Simulation summary

formula, case, functional, remark, result
Zn_3 cluster on the clean Ta-terminated θ-TaN(0001) surface, "most stable configuration found, no reaction with the surface", r2SCAN+rVV10, this method missed its lab check; the program warned about an electronic state; the slab's magnetism may be an artefact, "energy gain per atom on clustering of isolated adatoms (positive if clustering is favourable) -0.03 eV; binding energy of one atom to the rest of the adsorbed cluster, relative to an isolated adatom (positive if bound) 0.02 eV; formation energy per atom with respect to bulk metal -0.55 eV; Eb/n relative to isolated gas-phase atoms (positive = bound) 2.24 eV"
"Ta_6/SiO₂(101) (α-cristobalite, 2.4 OSiMe3 nm⁻², 2.4 OH nm⁻²)", "most stable configuration found, no reaction with the surface", PBEsol, the same calculation in r2SCAN+rVV10 missed its lab check; an atom lies within the surface; may include a change of the surface itself; rests on an intact structure that is metastable against reacting with the surface, "energy gain per atom on clustering of isolated adatoms (positive if clustering is favourable) 4.98 eV; binding energy of one atom to the rest of the adsorbed cluster, relative to an isolated adatom (positive if bound) 6.03 eV"
"a 2-atom Ni cluster on Si(111), with one CH3 on each top Si atom", "lowest form found, unreacted with the surface", r2SCAN+rVV10, this method missed its lab check; an atom lies within the surface; may include a change of the surface itself; the lowest form lies wholly beneath the top layer; a much lower form may have been missed; the flat form isn't level, "energy gain per atom on clustering of isolated adatoms (positive if clustering is favourable) 0.01 eV; binding energy of one atom to the rest of the adsorbed cluster, relative to an isolated adatom (positive if bound) 0.02 eV; formation energy per atom with respect to bulk metal 0.79 eV; Eb/n relative to isolated gas-phase atoms (positive = bound) 4.05 eV"
adsorbed zinc cluster of 3 atoms on clean RuO₂(110), "most stable configuration found, no reaction with the surface", RPBE, "the same calculation in r2SCAN+rVV10 missed its lab check; a much lower form may have been missed; the slab's magnetism may be an artefact; the heaped form may be barely stable, or a saddle", "energy gain per atom on clustering of isolated adatoms (positive if clustering is favourable) 0.36 eV; binding energy of one atom to the rest of the adsorbed cluster, relative to an isolated adatom (positive if bound) 0.04 eV; formation energy per atom with respect to bulk metal -0.12 eV; Eb/n relative to isolated gas-phase atoms (positive = bound) 0.86 eV"
Ru_6 on a bare (110)-oriented rutile TiO₂ substrate, "most stable configuration found, no reaction with the surface", rev-vdW-DF2, the same calculation in r2SCAN+rVV10 missed its lab check; the intact adatom is only metastable; depends on the slab's thickness, "energy gain per atom on clustering of isolated adatoms (positive if clustering is favourable) 1.92 eV; binding energy of one atom to the rest of the adsorbed cluster, relative to an isolated adatom (positive if bound) 3.18 eV"
a 5-atom Mg cluster on β-Si3N4(10-10) with 4.5 NH2 and 4.5 NH per nm², "lowest form found, unreacted with the surface", rev-vdW-DF2, the same calculation in r2SCAN+rVV10 missed its lab check, energy gain per atom on clustering of isolated adatoms (positive if clustering is favourable) 0.37 eV; formation energy per atom with respect to bulk metal 0.73 eV; Eb/n relative to isolated gas-phase atoms (positive = bound) 0.64 eV; fragmentation energy into adsorbed clusters of 3 and 2 atoms 0.89 eV
Sn_2 supported on the 0.5 ML (2×1) phase of O chemisorbed in the threefold hollows of Mo(110), "most stable configuration found, no reaction with the surface", PBEsol, the same calculation in r2SCAN+rVV10 missed its lab check, "energy gain per atom on clustering of isolated adatoms (positive if clustering is favourable) 0.02 eV; binding energy of one atom to the rest of the adsorbed cluster, relative to an isolated adatom (positive if bound) 0.04 eV"
Rh(111)-supported Mn4 cluster, "most stable configuration found, no reaction with the surface", r2SCAN+rVV10, this method missed its lab check; the slab's magnetism may be an artefact, "energy gain per atom on clustering of isolated adatoms (positive if clustering is favourable) 0.10 eV; binding energy of one atom to the rest of the adsorbed cluster, relative to an isolated adatom (positive if bound) 0.09 eV; Eb/n relative to isolated gas-phase atoms (positive = bound) 3.82 eV; fragmentation energy into adsorbed clusters of 2 and 2 atoms 0.38 eV"
"supported Mg_4 cluster on bare WC(0001), W-terminated", "most stable configuration found, no reaction with the surface", PBEsol, the same calculation in r2SCAN+rVV10 missed its lab check, energy gain per atom on clustering of isolated adatoms (positive if clustering is favourable) 0.24 eV; formation energy per atom with respect to bulk metal -0.34 eV; Eb/n relative to isolated gas-phase atoms (positive = bound) 2.06 eV; fragmentation energy into adsorbed clusters of 2 and 2 atoms 0.43 eV